We ran PBE0 on SnPbSe2 (P4/mmm) (remark: doubtful: it includes the strain energy of another functional's geometry) and found that its E_mix (ref. PbSe and SnSe, both Fm-3m) is 2.289 meV per atom. We ran LDA on PtNiGeSi (110) (P4mm, No. 99) (7.1 Å film) and found that its DOS near EF (about ±0.2 eV) is 0.359 states/eV per atom. We ran PBE on rock salt TiN (001) (Fm-3m, No. 225) (10.6 Å film) and found that its electron work function is 2.92 eV. In experiments on TiN (Fm-3m), the work function is 3.74 eV. When PdPtS2 (100) (P2/m, No. 10) (21.4 Å film) is calculated with PBE, the E_surf is 0.56 J/m2.